a-InGaZnO4, Zn atom (bonded to 4 O; 3.32 Å from the defect) at an O vacancy holding one H (charge +1; as H on metal; the missing O was bonded to 1 In and 3 Zn; nearest metals Zn at 1.9 Å, Zn at 2.0 Å, In at 2.0 Å, Zn at 2.8 Å and Zn at 3.3 Å); DFT (r2SCAN) (remark: such values missed their lab check; a learned potential made the glass; includes a lasting rearrangement of the glass); ⁶⁷Zn quadrupole coupling C_Q (eQV_zz/h): 29.3 MHz; electric field gradient asymmetry parameter: 0.87